Calculated properties

Crystal  Space group  Case  Theory  Remark  Result
amorphous In-Ga-Zn-O (In:Ga:Zn = 10:1:1)  -  O atom (of those within 4 Å) whose 1s level changes most at an O vacancy (charge +2)  HSE06 ΔSCF on r2SCAN geometries  not checked against measurements; a learned potential made the glass; some sites aren't minima in HSE06; some sites include a lasting rearrangement of the glass  dispersion (1 s.d.) of oxygen 1s core-level shifts among 33 sites 0.44 eV
β-gallium oxide  No. 12  v_O–S_O complex, 3-fold Ga-coordinated O site (mean distance 1.91 Å) and 3-fold Ga-coordinated O site (mean distance 1.87 Å), total magnetic moment 1 μB for q = +1 and 0 μB for q = 0, metastable configuration for q = +1  DD-r2SCAN  one charge is never the lowest (negative U); the host also self-traps holes; such values missed their lab check  emission linewidth at 0 K for hole capture by the 0 charge state 0.49 eV
Co(CO)3(NO)* → Co(CO)2(NO)* + CO* on the (100) face of CoSi, Co/Si-terminated, with 4.3 I nm⁻² preadsorbed  -  lateral cell area: 1.17 nm²  harmonic transition-state theory on optB88-vdW//rev-vdW-DF2  the same calculation in rev-vdW-DF2 missed its lab check on clean surfaces' barriers; the barrier may be far too high, as the top wasn't joined to the reactant; any barrier to entering the layer is left out; no saddle, as the path falls straight to the products; may be too fast, as any rise to the separated fragments isn't counted  decadic logarithm of the reactive sticking coefficient at 300 °C in the absence of blocking by the layer 0.0
β-Si3N4(10-10) slab capped with 4.5 NH2/nm² and 4.5 NH/nm²  -  etch step (*N)2SiF2 + HCl(g) → (*N)SiClF2 + *NH (HCl breaking the Si-N back bond; once the site has reacted with 1 HF), 1.32 nm² slab model  r2SCAN+rVV10  this method missed its lab check on barriers; a higher saddle may lie on the way; the saddle covers only a later part of the step  transition-state energy relative to the separated reactants 1.11 eV
a bilayer of GaSe-type GaInS2 (S-In-Ga-S from the bottom) on SnS2 in AbC BaaB stacking  -  sites lettered from the bottom, anions in capitals, strained to a common lattice  rev-vdW-DF2 with spin-orbit coupling  not checked against measurements  energy of the top of the valence band measured from the vacuum level on the upper side, at 0.28 of the distance from Γ to K -6.262 eV; fraction of the VBM state localized on layer 1 from the bottom 18 %; fraction of the VBM state localized on layer 2 from the bottom 82 %; CBM energy at the M point referenced to the top-surface vacuum level -5.173 eV; projected weight of the lowest-energy conduction band state on layer 1 from the bottom 98 %; projected weight of the lowest-energy conduction band state on layer 2 from the bottom 2 %
α-quartz SiO2(10-10) with 7.6 vicinal silanols per 100 Å²  -  etch step (*O)3Si(OH) + HF(g) + H2O(g) → (*O)2SiF(OH) + *OH + H2O(g) (HF breaking the Si-O back bond, with H2O as the proton's relay), 1.31 nm² slab model  r2SCAN+rVV10  -  highest occupied orbital energy of the initial slab on the absolute vacuum scale -8.50 eV; lowest unoccupied level of the slab relative to the vacuum level before reaction -2.06 eV; dipole change Δμ per cell along the outward surface normal (TS minus starting surface) 0.36 e Å
4H-SiC  P63mc  Al on Si's site next to B on Si's site, 4H polytype, charge 0, on the Si site with 4 C at 1.88 to 1.89 Å and the Si site with 4 C at 1.89 to 1.90 Å, atom: Al with 4 C at 1.97 to 2.05 Å, part of the defect  PBEsol ΔSCF on r2SCAN geometries  such values missed their lab check, which had only other elements  Al 2p BE shift referenced to the aluminum-on-silicon defect with charge -1 0.60 eV
a free-standing (10-10) film of 6 cation layers cut from wurtzite (P63mc) ZnO  -  2×1 cell, bare, doped with 1 Ca for Zn per 34 Å² cell, dopants in the middle layers  r2SCAN+rVV10  not checked against measurements  average change in bond vectors upon doping, cation layer 1 counted inward from the surface, mean over both sides 0.03 Å; average change in bond vectors upon doping, cation layer 2 counted inward from the surface, mean over both sides 0.04 Å; average change in bond vectors upon doping, cation layer 3 counted inward from the surface, mean over both sides 0.12 Å
vapor-phase ligand metathesis of IrHF5 with SiH4 giving IrH2F4 and SiH3F  -  -  ωB97M-V//ωB97X-D3(BJ)  not checked against measurements; a species has a lower, rearranged form; strong spin-orbit coupling is left out  ΔHr(T = 298 K) -281.9 kJ/mol; Gibbs free energy change for the reaction at 100 °C and 1 bar -288.2 kJ/mol; Gibbs free energy change for the reaction at 200 °C and 1 bar -290.2 kJ/mol; Gibbs free energy change for the reaction at 300 °C and 1 bar -292.3 kJ/mol; Gibbs free energy change for the reaction at 400 °C and 1 bar -294.4 kJ/mol
Ge(110), with one F on each top Ge atom  -  etch step (*Ge)GeF3 + H(g) → *Ge• + GeHF3(g) (H• breaking the last Ge-Ge back bond; once the site has reacted with 2 F2), 1.36 nm² cell  r2SCAN+rVV10  this method missed its lab check on barriers; a barrierless path may exist; other bonds change too; semilocal DFT tends to lower or remove radicals' barriers  backward barrier from the adsorbed product state 2.64 eV; maximum energy climb along the path through desorption, from any state to a later one 0.71 eV
gaseous MgCp(NCO)  -  name: (cyclopentadienyl)(isocyanato)magnesium  binary-encounter-Bethe (BEB) theory on G0W0 levels//ωB97X-D3(BJ)  not checked against measurements  Maxwellian electron-impact ionization rate coefficient at Te = 2 eV 5.3e-16 m³/s; Maxwellian electron-impact ionization rate coefficient at Te = 3 eV 4e-15 m³/s; Maxwellian electron-impact ionization rate coefficient at Te = 5 eV 2.5e-14 m³/s; Maxwellian electron-impact ionization rate coefficient at Te = 10 eV 1.3e-13 m³/s
bare cubic TaN(100)  -  recoil ejection of N from the surface, cell 0.77 nm², 0 K, highest N in the slab (5 N-Ta bonds to the surface) recoiling with 11.22 eV at 50° from the outward normal, azimuth random and open, single trajectory  r2SCAN molecular dynamics  -  local magnetic moment in the atomic spheres of the N at 6.67 fs 0.01 μ_B; local magnetic moment in the atomic spheres of the N at 13.05 fs 0.01 μ_B; local magnetic moment in the atomic spheres of the N at 19.12 fs 0.60 μ_B; local magnetic moment in the atomic spheres of the N at 28.3 fs 1.17 μ_B; local magnetic moment in the atomic spheres of the N at 39.39 fs 1.53 μ_B; local magnetic moment in the atomic spheres of the N at 55.92 fs 1.73 μ_B